[RPBE//rev-vdW-DF2] loss of one H atom from adsorbed AlHF to the surface, forming AlF* and H*, on Al-terminated Ni2Al3(10-11) (remark: this method puts whole depositions too far uphill): reaction energy for separately adsorbed reactants and products = -0.28 eV
[RPBE on r2SCAN geometries] Mo2C (Pbcn), antimony diffusion via vacancies, substituting for Mo, with an Mo vacancy partner, cell setting a < c < b (remark: not checked against measurements; the host rearranges differently round the pair and the lone vacancy): solute–vacancy binding enthalpy at 0 K (positive when the pair is bound) = 2.05 eV
[DFT-HSE06] alpha-quartz SiO2 (P3221), C on Si's site next to Hf on Si's site, charge +1, spin 1/2, about C1 symmetry, nucleus: Hf with 4 O at 1.89 to 2.04 Å, part of the defect, 2.94 Å from the atom with the most spin: spin density integrated over the atom's Voronoi cell = -0.002 electrons, d-projected spin magnetization within the atom's PAW sphere = -0.001 electrons
[HSE06 (partly with r2SCAN force constants) + T-matrix and Boltzmann transport] diamond-cubic Ge (Fd-3m), Na on Ge's site, charge -3, Na relaxed off the site, like an interstitial beside a vacancy, no free-carrier scattering (remark: the same calculation in r2SCAN missed its lab check on dopants that give free carriers; from a small supercell, whose images affect the defect strongly; rough, as an atom is too loosely held to be harmonic): lattice contribution to the thermal conductivity at 300 K with 1 × 10¹⁷ defects per cm³ = 66.2 W/(m·K), phonon heat conductivity for 1 × 10¹⁸ defects per cubic centimetre at 300 K = 64.2 W/(m·K), lattice thermal conductivity at 300 K for a defect concentration of 1 × 10¹⁹ cm⁻³ = 52.3 W/(m·K), κph (T = 300 K, N_def = 1 × 10²⁰ cm⁻³) = 26.2 W/(m·K)
[PBE0-D3(BJ) on r2SCAN+rVV10 geometries] amorphous Si46N32C26H28 (SiCN:H, [H] = 21 at.%), one CH4 molecule, at one cell's bottleneck, in a ring of 10 Si, 6 C and 4 N atoms, centred 1.82 Å from the nearest atom of the undisturbed glass, closest contact H to H 1.73 Å (remark: not checked against measurements; the glass is a bond-switching model; for the intact gas, which may also react with the glass; counted from a lower form of the glass): energy barrier for diffusion along the easiest path through the glass (highest point minus lowest-energy site) = 1.21 eV
[rev-vdW-DF2] loss of one N(CH3)2 ligand from Al(N(CH3)2)2(Cp)* to give Al(N(CH3)2)(Cp)* and N(CH3)2* on the Al/Ru termination of RuAl(110) (remark: this method missed its lab check): transition-state energy relative to the gas-phase reactant = -2.91 eV
[HISS + transition-state theory with a kT/h prefactor] unsaturated bond on three-coordinate Si (nearest neighbors Ge, O and Si) near the boundary between SiO2 and the (001) face of Si0.5Ge0.5 strained to the lattice parameter of Si, 0.7 Å into the Si0.5Ge0.5 from interface 2, total charge 0, reaction: Si-H + HF → Si-F + H2 (remark: one path at one site in one model; the products have a lower arrangement; not checked against measurements): log10 of the backward rate constant in s⁻¹, including ZPE correction, at 125 °C = -9.6, log10 of the backward rate constant in s⁻¹, including ZPE correction, at 400 °C = -0.2
[binary-encounter-Bethe (BEB) theory on G0W0 levels//ωB97X-D3(BJ)] gaseous SiHBrI2, name: bromodiiodosilane (remark: this method missed its lab check): maximum total electron-impact ionization cross section = 18.6 Å²
[binary-encounter-Bethe (BEB) theory on Hartree-Fock orbitals with an ωB97M-V threshold] gaseous FeI(CO)3, name: tricarbonyliodoiron (remark: not checked against measurements; a ground state's spin is unsure): total cross section for ionization by electron impact at 10 eV = 0.493 Å², total cross section for ionization by electron impact at 12 eV = 1.72 Å²
[r2SCAN+rVV10] tetragonal (P42/nmc) ZrO2 doped with Mg on 3.12% of the cation sites, with compensating vacancies on 1.56% and uncompensated vacancies on 1.56% of the O sites, unstressed, disorder represented by a single Zr31MgO62 quasirandom cell: effective CN of Mg = 5.2, mean bond length around Mg = 2.103 Å, effective CN of Zr = 6.6, mean bond length around Zr = 2.153 Å, effective CN of O = 3.4, mean bond length around O = 2.152 Å
[r2SCAN on HSE06 geometries] m-ZrO2, hydrogen-yttrium pair (H_i–Y_Zr), charge -1, spin 1/2, about C1 symmetry, nucleus: O with 4 Zr at 2.15 to 2.29 Å, 2.15 Å from the atom with the most spin (remark: this charge is never the stable one; in a test radical the isotropic part was over 25% off the all-electron value): ¹⁷O isotropic hyperfine coupling constant = -3.57 MHz, ¹⁷O dipolar hyperfine coupling T (A∥ = a_iso + 2T) = -6.11 MHz
[rev-vdW-DF2] hydroxylated α-Al2O3(1-102) surface with 4.1 terminal and 4.1 bridging OH groups per nm², band of the bend of OH bonded to three Al (the highest in wavenumber of 4 such; 2 modes per cell) at the reacting site after the step O-H* + SiMe3(NMe2) → O-SiMe3* + HNMe2, 1.2 nm² supercell (remark: not checked against measurements; the product may have lower forms): IR intensity per cell with the field normal to the surface = 5.9 km/mol
[DFT-r2SCAN] Al8SbAs7 (F-43m), interstitial P, an ordered alloy (remark: a lower state may be missing; the guest may have taken a host atom's site): number of unpaired spins in charge state +3 = 0.0
[DFT-HSE06] O vacancy with 2 added H near the a-HfO2/a-SiO2 interface (model 2), 0.3 angstroms inside the HfO2 (amorphous) from interface 1 (remark: one site in one model): integrated spin density in charge state +1 = 1 μB, maximum on-site spin moment from Hirshfeld partitioning, on Hf, charge state +1 = 0.39 μB
[transition-state theory on RPBE] a single Co adatom on Al(111) with Si in a quarter of its top layer (remark: not checked against measurements; the adatom is metastable, as it's lower once it enters or rearranges the surface; it's partly embedded in the top layer; the added element's arrangement is assumed; the prefactor is assumed, and may be tenfold off): jump rate per path along the easiest diffusion direction at 25 °C = 1.5e-08 s⁻¹, jump rate per path along the easiest diffusion direction at 100 °C = 0.00026 s⁻¹, jump rate per path along the easiest diffusion direction at 250 °C = 19 s⁻¹, jump rate per path along the easiest diffusion direction at 400 °C = 10000 s⁻¹
[r2SCAN+rVV10] hydroxylated m-HfO2(001) with 7.6 bridging OH/nm², band of the antisymmetric Hf-O stretch of OH bonded to two Hf (mixed with the symmetric Hf-O stretch of OH bonded to two Hf; bend of OH bonded to two Hf; 4 modes per cell), 1.1 nm² supercell (remark: such values missed their lab check in r2SCAN+rVV10; less sure, as it couples to atoms that were held): intensity-weighted band centre (harmonic) = 520 cm⁻¹